LAK ΔSCF on r2SCAN geometries predicts that an added Si atom (bonded to 3 N at 1.78 to 1.86 Å and 2 O at 1.83 to 1.86 Å; in the electrode's outer plane that the polarization points towards) at Si on Ti's site (in the electrode's outer plane that the polarization points towards) in a stack of orthorhombic Hf0.5Zr0.5O2 between TiN(111) electrodes with 5.6 more O per nm² (remark: atoms' shifts narrowly missed their lab check; one small model of the interface; the oxide has a head-to-head domain wall; the oxide's binding energies are probably too high) has a Fermi-level-referenced Si 2p binding energy (calibrated with one measured line) of 102.53 eV.